At the DFT-PBEsol level, Cu1 Ni1 Pt10 in Imm2 shows a mixing energy relative to Pt5Ni and Pt5Cu in the P-62m structure of 0.636 meV/atom, a ν (Hill average) of 0.384, a polycrystalline longitudinal sound velocity of 4.229 km s⁻¹, a vt (polycrystal) of 1.835 km s⁻¹ and a Debye characteristic temperature from elastic data of 252.9 K.